Simulation summary

Task: estimate the RPBE+SOC result for Nb3Mo3PtAl (space group R3, rhombohedral).
Answer: electronic DOS in a window of about ±0.2 eV centered on the Fermi energy 1.188 states/eV per atom

Q: What does revPBE give for Ti2SiGe (space group C2/m) (+2% biaxial strain in the (001) plane, other dimensions held)?
A: The electronic DOS in a window of about ±0.2 eV centered on the Fermi energy is 0.605 states/eV per atom.

Task: estimate the DFT-LDA result for CsCl-type CaCd.
Answer: electronic DOS in a window of about ±0.2 eV centered on the Fermi energy 0.649 states/eV per atom and Fermi velocity averaged over the Fermi surface 6.877 10⁵ m/s

Task: estimate the DFT-LDA result for cubic NbC.
Answer: electronic DOS in a window of about ±0.2 eV centered on the Fermi energy 0.357 states/eV per atom and Fermi velocity averaged over the Fermi surface 8.245 10⁵ m/s

Task: estimate the DFT (r2SCAN) result for LiPb2C4 (space group Amm2, orthorhombic).
Answer: electronic DOS in a window of about ±0.2 eV centered on the Fermi energy 0.310 states/eV per atom

Q: What does DFT (PBE) give for MnFe (space group Pm-3m, cubic)?
A: The electronic DOS in a window of about ±0.2 eV centered on the Fermi energy is 1.163 states/eV per atom, the Fermi velocity averaged over the Fermi surface is 3.098 10⁵ m/s, the spin polarisation near the Fermi level is 49.31 % and the maximum local spin moment is 1.661 μB.

Task: estimate the PBE+D3(BJ) result for WTiS2Te2 (space group P-6m2, hexagonal).
Answer: electronic DOS in a window of about ±0.2 eV centered on the Fermi energy 0.649 states/eV per atom, spin polarisation near the Fermi level 30.96 % and maximum local spin moment 0.168 μB

Task: estimate the DFT (r2SCAN) result for Sn (space group Fm-3m).
Answer: electronic DOS in a window of about ±0.2 eV centered on the Fermi energy 0.506 states/eV per atom, Fermi velocity averaged over the Fermi surface 15.58 10⁵ m/s and E − E(P63/mmc) 230.7 meV per atom

Task: estimate the LAK result for YAgO2 (space group P-6m2, hexagonal) (relaxed from P3m1) (remark: doubtful).
Answer: electronic DOS in a window of about ±0.2 eV centered on the Fermi energy 0.060 states/eV per atom

Q: What does DFT (r2SCAN) give for AuIn2Sn2Sb (space group R3m, rhombohedral) (+2.4% (0001) biaxial strain, out-of-plane dimension fixed)?
A: The electronic DOS in a window of about ±0.2 eV centered on the Fermi energy is 0.403 states/eV per atom and the mean in-plane normal stress in the tension-positive convention is 1.786 GPa.

Task: estimate the optB88-vdW result for SbBN2 (space group R3m, rhombohedral).
Answer: electronic DOS in a window of about ±0.2 eV centered on the Fermi energy 0.224 states/eV per atom and Fermi velocity averaged over the Fermi surface 5.053 10⁵ m/s

Q: What does DFT (PBE) give for SrCo2As2 (space group I4/mmm, tetragonal) (sheared by +6.75% between the [001] and [110] axes)?
A: The electronic DOS in a window of about ±0.2 eV centered on the Fermi energy is 0.681 states/eV per atom, the spin polarisation near the Fermi level is 27.91 % and the maximum local spin moment is 0.444 μB.

Q: What does DFT (PBEsol) give for Ba2SnPbO6 (space group P4/mmm, tetragonal) (ε_biax = -2% in the (100) plane) (remark: doubtful)?
A: The electronic DOS in a window of about ±0.2 eV centered on the Fermi energy is 0.026 states/eV per atom.

Q: What does WC give for hexagonal Ti3Sn (pressurized to 9 GPa)?
A: The electronic DOS in a window of about ±0.2 eV centered on the Fermi energy is 0.968 states/eV per atom.

Q: What does DFT (PBEsol) give for Y2TlP3 (space group P-6m2, hexagonal) (lattice parameters set to Y2InP3 values)?
A: The electronic DOS in a window of about ±0.2 eV centered on the Fermi energy is 0.274 states/eV per atom.

Task: estimate the DFT (PBE) result for WTiO4 (space group Cmmm, orthorhombic) (ε_biax = +1% in the (010) plane).
Answer: electronic DOS in a window of about ±0.2 eV centered on the Fermi energy 0.616 states/eV per atom